Computed values

Compound  Space group  Case  Theory  Remark  Result
tetragonal CsKCdSe<sub>2</sub>  P-4m2, #115  -  DFT (r2SCAN)  without LO-TO splitting  top zone-centre optical mode 142 cm⁻¹
monoclinic Nb<sub>3</sub>WO<sub>8</sub>  C2/m, #12  -1.5% biaxial strain in the (001) plane  DFT (r2SCAN)  -  volume per atom 11.4 Å^3/atom
trigonal Au<sub>5</sub>AgSn<sub>6</sub>  P-3m1, #164  -  SevenNet-0 (machine-learned potential)  -  second-order elastic constant C<sub>44</sub> 12.08 GPa
KLiNb2O6  R3m  +0.8% biaxial strain in the (0001) plane  SCAN  -  volume per atom 15.4 Å^3/atom
orthorhombic InSe  Pnnm, #58  started as Pnnm  DFT-PBEsol  -  volume per atom 25.3 Å^3/atom
cubic BaCaFeNbO<sub>6</sub>  F-43m, #216  on the lattice of SrCaFeNbO6  DFT-PBE  -  mean nearest-neighbour (NN) spacing 2.149 Å; average distance from the Ba site to its 12 nearest neighbors 2.816 Å
HfZrSe<sub>4</sub>  -  two-dimensional structure, +3% uniaxial strain along a shortest lattice vector, other dimensions held  hybrid DFT (HSE06)  -  computed E<sub>g</sub>^dir 1.244 eV
monoclinic YScAl<sub>2</sub>O<sub>6</sub>  P2<sub>1</sub>/c, #14  -  MACE-MPA-0 (machine-learned potential)  -  volume per atom 11.8 Å^3/atom